We ran r²SCAN ΔSCF on r²SCAN+rVV10 geometries on an O atom (in a molecule with no bond to the surface; bonded to C and Si; one of 3 alike) of intact adsorbed Si(nPr)(OMe)3 on β-Si3N4 (0001) with surface densities of 6.0 nm⁻² for NH2 and 6.0 nm⁻² for NH (adsorbed at a surface density of 0.67 × 10¹⁴ per cm²) (remark: not checked against measurements) and found that its core-level O 1s binding-energy shift (relative to O bonded to C and Si in gaseous Si(nPr)(OMe)3) is -0.39 eV, its initial-state part of the O 1s shift (relative to O bonded to C and Si in gaseous Si(nPr)(OMe)3) is 0.34 eV and its final-state (screening) part of the O 1s shift (relative to O bonded to C and Si in gaseous Si(nPr)(OMe)3) is -0.73 eV.
We ran HSE06 ΔSCF on r²SCAN geometries on an O atom (neighbours Ga at 1.91 Å (which has 5 O), Ga at 1.92 Å (4 O), Ga at 1.96 Å (4 O); 2.16 Å from the defect) at an O vacancy (charge +2; the missing O was bonded to 3 Ga; nearest metals Ga at 1.9 Å, Ga at 2.4 Å, Ga at 2.7 Å, Ga at 3.0 Å and Ga at 3.2 Å) in amorphous Ga2O3 (remark: not checked against measurements; a learned potential made the glass; without the cell's charged background, about 0.2 eV higher per unit of positive charge) and found that its core-level O 1s binding-energy shift (relative to its element's mean in the defect-free film) is 0.70 eV.
We ran r²SCAN ΔSCF on an O atom (neighbours Ga at 1.83 Å (which has 4 O), Zn at 1.88 Å (4 O), In at 2.26 Å (5 O); 3.76 Å from the defect) at an O vacancy holding two H (charge 0; as two H on metals; the missing O was bonded to 1 In and 3 Zn; nearest metals Zn at 1.8 Å, In at 1.9 Å, Zn at 2.0 Å, Zn at 3.2 Å and Zn at 3.2 Å) in low-density a-InGaZnO4 (ρ = 4.75 g/cm³) (remark: not checked against measurements; a learned potential made the glass; includes a lasting rearrangement of the glass) and found that its core-level O 1s binding-energy shift (relative to its element's mean in the defect-free film) is -0.86 eV.
When an O atom (in OH; bonded to H, and to 2 Hf of the surface) of reacted H2O (split into OH (on Hf) and H (on N)) on aminated m-HfO2(001) with 3.8 bridging NH2/nm² and 3.8 bridging OH/nm² (adsorbed at a surface density of 0.95 × 10¹⁴ per cm²) is calculated with HSE06 ΔSCF on r²SCAN+rVV10 geometries (remark: not checked against measurements; the surface is metastable, as it has a lower form; other products may be lower), the core-level O 1s binding-energy shift (relative to O bonded to 2 H in gaseous H2O) is -4.02 eV.
When Be on In's site next to O on P's site in zinc-blende InP [F-43m] (charge 0, atom: O with 3 In at 2.18 Å, part of the defect) is calculated with HSE06 ΔSCF on r²SCAN geometries (remark: such values missed their lab check; one k-point can split like atoms by about 0.3 eV), the core-level O 1s binding-energy shift (relative to O on P's site at charge +1) is -0.81 eV.
We ran PBEsol ΔSCF on r²SCAN geometries on the C–La complex (C_Al–La_Al) in α-alumina (charge -1, atom: O with 3 Al at 1.77 to 1.86 Å and 1 La at 3.01 Å, 2.5 Å from the defect) (remark: such values missed their lab check) and found that its core-level O 1s binding-energy shift (relative to the perfect crystal) is -1.80 eV.
We ran LAK ΔSCF on r²SCAN geometries on an O atom (neighbours Ga at 1.84 Å (which has 4 O), Zn at 1.99 Å (4 O), In at 2.11 Å (6 O); 2.58 Å from the defect) at an O vacancy (charge 0; the missing O was bonded to 2 Ga and 1 Zn; nearest metals Ga at 1.5 Å, Ga at 1.6 Å, Zn at 2.2 Å, Zn at 3.6 Å and Zn at 3.6 Å) in amorphous indium gallium zinc oxide with an atomic ratio of In:Ga:Zn = 1:4:1 (remark: not checked against measurements; a learned potential made the glass) and found that its core-level O 1s binding-energy shift (relative to its element's mean in the defect-free film) is -0.32 eV.
We ran r²SCAN ΔSCF on HSE06 geometries on an O atom (bonded to 2 Ga at 1.82 Å and 1 Zn at 1.92 Å; 3.0 Å from the defect's centre; 2.5 Å into the amorphous InGaZnO4 from the interface) at an O vacancy with added S (charge 0; 2.6 Å into the amorphous InGaZnO4 from the interface) in a stack of amorphous Al2O3 film on amorphous InGaZnO4 (remark: atoms' shifts narrowly missed their lab check; one small model of the interface) and found that its core-level O 1s binding-energy shift (relative to the same atom without the defect) is -0.10 eV.
We ran PBEsol ΔSCF on r²SCAN geometries on the Hf–Ta complex (Hf_Zr–Ta_Zr) in monoclinic zirconia (charge +1, atom: O with 1 Ta at 2.07 Å, 2 Zr at 2.18 to 2.32 Å and 1 Hf at 2.29 Å, 2.1 Å from the defect) (remark: such values missed their lab check) and found that its core-level O 1s binding-energy shift (relative to the same site in the perfect crystal) is 0.41 eV and its core-level O 1s binding-energy shift (relative to the mean over O's sites in the perfect crystal) is 0.63 eV.
We ran PBEsol ΔSCF on r²SCAN+rVV10 geometries on an O atom (in a molecule with no bond to the surface; bonded to C; accepting an H bond from O) of intact adsorbed tBuCOOH on (101)-oriented α-cristobalite SiO2 with surface concentrations of 2.4 × 10¹⁴ OSi(CH3)3/cm² and 2.4 × 10¹⁴ OH/cm² (adsorbed at a surface density of 0.61 × 10¹⁴ per cm²) (remark: not checked against measurements; one of several forms of this termination; at best metastable, as a reacted form is lower) and found that its core-level O 1s binding-energy shift (relative to O bonded to C in gaseous tBuCOOH) is -0.96 eV.
When an O atom (neighbours In at 2.03 Å (which has 4 O), Ga at 2.12 Å (4 O), In at 2.15 Å (6 O), In at 2.28 Å (5 O); 2.33 Å from the defect) at an O vacancy holding one H (charge +1; as H on metal; the missing O was bonded to 1 In, 1 Ga and 1 Zn; nearest metals Ga at 1.8 Å, Zn at 1.9 Å, In at 2.3 Å, Ga at 3.2 Å and Ga at 3.5 Å) in amorphous indium gallium zinc oxide with an atomic ratio of In:Ga:Zn = 3:2:1 is calculated with r²SCAN ΔSCF (remark: not checked against measurements; a learned potential made the glass; without the cell's charged background, about 0.2 eV higher per unit of positive charge), the core-level O 1s binding-energy shift (relative to its element's mean in the defect-free film) is 0.60 eV.
When the O atom (of those within 4 Å) whose 1s level changes most at interstitial H (charge -1) in amorphous indium gallium zinc oxide with an atomic ratio of In:Ga:Zn = 1:2:1 is calculated with HSE06 ΔSCF on r²SCAN geometries (remark: not checked against measurements; a learned potential made the glass; without the cell's charged background, about 0.2 eV higher per unit of positive charge; most sites include a lasting rearrangement of the glass; most sites probably have a lower form), the core-level O 1s binding-energy shift (relative to its element's mean in the defect-free film, mean over the 3 sites where it's bonded to 1 In, 1 Ga and 1 Zn) is -0.34 eV.
When an O atom (bonded to 2 Si at 1.61 to 1.62 Å with an angle of 157°; 3.3 Å from the defect's centre; 2.2 Å into the amorphous SiO2 from the interface at the C face (000-1) of 4H-SiC) at a C dangling bond (backed by three Si) with added Cl (charge 0; 0.1 Å into the 4H-SiC from the interface at the C face (000-1) of 4H-SiC) in a stack of 4H-SiC with SiO2 films on its polar faces is calculated with r²SCAN ΔSCF on HSE06 geometries (remark: atoms' shifts narrowly missed their lab check; one small model of the interface), the core-level O 1s binding-energy shift (relative to the same atom without the defect) is -0.28 eV.
We ran r²SCAN ΔSCF on an O atom (neighbours Ga at 1.88 Å (which has 5 O), Zn at 1.91 Å (4 O), Zn at 1.98 Å (5 O), Zn at 2.34 Å (5 O)) in amorphous gallium zinc oxide with an atomic Ga:Zn ratio of 1:1 (pristine structure from quench run 4) (remark: not checked against measurements; a learned potential made the glass) and found that its core-level O 1s binding-energy shift (relative to its element's mean in the defect-free film) is -0.31 eV.
When an O atom (bonded to 3 Al at 1.73 to 1.87 Å; 2.7 Å from the defect's centre; 5.7 Å into the amorphous Al2O3 from the interface) at an O vacancy (charge 0; 4.2 Å into the amorphous Al2O3 from the interface) in a stack of amorphous ZrO2 on amorphous Al2O3 is calculated with r²SCAN ΔSCF on HSE06 geometries (remark: atoms' shifts narrowly missed their lab check; one small model of the interface; includes this model's interface dipole), the core-level O 1s binding-energy shift (relative to the mean line inside the amorphous ZrO2 without the defect) is 0.71 eV.
We ran r²SCAN ΔSCF on HSE06 geometries on an O atom (bonded to 1 Si at 1.60 Å and 1 Ga at 1.83 Å with an angle of 126°; 5.1 Å from the defect's centre; 0.9 Å into the amorphous SiO2 from the interface) at an N vacancy (charge -1; 3.4 Å into the GaN from the interface) in a stack of SiO2/GaN(1-100) (remark: atoms' shifts narrowly missed their lab check; one small model of the interface) and found that its core-level O 1s binding-energy shift (relative to the same atom without the defect) is -0.47 eV.
When an O atom (bonded to 1 Si at 1.61 Å and 2 Hf at 2.16 to 2.22 Å; 3.9 Å from the defect's centre; 1.0 Å into the amorphous HfO2 from the interface) at an O vacancy with added H (charge -1; 1.5 Å into the amorphous HfO2 from the interface) in a stack of amorphous HfO2 film on amorphous SiO2 is calculated with r²SCAN ΔSCF on HSE06 geometries (remark: atoms' shifts narrowly missed their lab check; one small model of the interface), the core-level O 1s binding-energy shift (relative to the same atom without the defect) is -0.21 eV.
We ran HSE06 ΔSCF on an O atom (bonded to 3 Ga at 1.87 to 2.00 Å and 1 Zn at 2.29 Å; 2.5 Å from the defect's centre; 4.9 Å into the amorphous In3GaZn2O8 from the interface) at an O vacancy with added F (charge +1; 2.8 Å into the amorphous In3GaZn2O8 from the interface) in a stack of amorphous HfO2 film on amorphous In3GaZn2O8 (remark: atoms' shifts narrowly missed their lab check; one small model of the interface) and found that its core-level O 1s binding-energy shift (relative to the same atom without the defect) is 0.74 eV.
We ran r²SCAN ΔSCF on the O atom (of those within 4 Å) whose 1s level changes most at an O vacancy holding one H (charge +1) in amorphous indium zinc oxide with an atomic In:Zn ratio of 5:1 (remark: not checked against measurements; a learned potential made the glass; without the cell's charged background, about 0.2 eV higher per unit of positive charge; some sites include a lasting rearrangement of the glass) and found that its core-level O 1s binding-energy shift (relative to its element's mean in the defect-free film, mean over 21 sites) is 0.18 eV, its core-level O 1s binding-energy shift (relative to its element's mean in the defect-free film, lowest of 21 sites) is -0.30 eV, its core-level O 1s binding-energy shift (relative to its element's mean in the defect-free film, highest of 21 sites) is 0.71 eV, its core-level O 1s binding-energy shift (relative to its element's mean in the defect-free film, mean over the 8 sites where it's bonded to 3 In and 1 Zn) is 0.35 eV and its core-level O 1s binding-energy shift (relative to its element's mean in the defect-free film, mean over the 9 sites where it's bonded to 4 In) is 0.06 eV.
When an O atom (neighbours Zn at 2.06 Å (which has 4 O), Zn at 2.17 Å (5 O), In at 2.22 Å (6 O), In at 2.29 Å (6 O), In at 2.29 Å (6 O)) in amorphous indium zinc oxide with an atomic In:Zn ratio of 1:1 (pristine structure from quench run 6) is calculated with LAK ΔSCF on r²SCAN geometries (remark: not checked against measurements; a learned potential made the glass), the core-level O 1s binding-energy shift (relative to its element's mean in the defect-free film) is -0.18 eV.
When the Mg–Sr complex (Mg_Al–Sr_La) in rhombohedral perovskite lanthanum aluminate (charge 0, atom: O with 1 O at 1.54 Å, 1 Al at 1.89 Å, 1 Mg at 2.19 Å, 3 La at 2.57 to 3.06 Å and 1 Sr at 2.85 Å, 2.2 Å from the defect) is calculated with HSE06 ΔSCF on r²SCAN geometries (remark: such values missed their lab check), the core-level O 1s binding-energy shift (relative to the perfect crystal) is 3.08 eV.
We ran LAK ΔSCF on r²SCAN geometries on an O atom (neighbours Ga at 1.83 Å (which has 3 O), Ga at 1.84 Å (4 O), Zn at 2.05 Å (4 O); 2.84 Å from the defect) at interstitial H (charge -1; as H on metal; nearest metals Ga at 1.6 Å, Zn at 2.1 Å, Zn at 2.8 Å, Ga at 2.9 Å and Zn at 3.5 Å) in amorphous Ga-Zn oxide (Ga:Zn = 2:1) (remark: not checked against measurements; a learned potential made the glass; usually not the lowest form at this charge; includes a lasting rearrangement of the glass; without the cell's charged background, about 0.2 eV higher per unit of positive charge) and found that its core-level O 1s binding-energy shift (relative to its element's mean in the defect-free film) is -0.32 eV.
When an O atom (neighbours Zn at 1.99 Å (which has 4 O), Zn at 2.07 Å (3 O), In at 2.11 Å (5 O), In at 2.22 Å (6 O); 3.22 Å from the defect) at an O vacancy (charge 0; the missing O was bonded to 4 Zn; nearest metals Zn at 1.6 Å, Zn at 1.7 Å, Zn at 1.8 Å, Zn at 1.8 Å and Ga at 3.5 Å) in amorphous indium gallium zinc oxide with an atomic ratio of In:Ga:Zn = 1:1:4 is calculated with HSE06 ΔSCF on r²SCAN geometries (remark: not checked against measurements; a learned potential made the glass), the core-level O 1s binding-energy shift (relative to its element's mean in the defect-free film) is 0.06 eV.
We ran r²SCAN ΔSCF on HSE06 geometries on an O atom (bonded to 1 B at 1.35 Å and 1 Si at 1.60 Å with an angle of 151°; bonded to the added B; 4.2 Å into the amorphous SiO2 from the interface) at a Si dangling bond (backed by three O) with B in place of the Si (charge 0; 4.1 Å into the amorphous SiO2 from the interface) in a stack of SiO2/Si(110) (remark: atoms' shifts narrowly missed their lab check; one small model of the interface) and found that its core-level O 1s binding-energy shift (relative to the same atom without the defect) is 0.24 eV.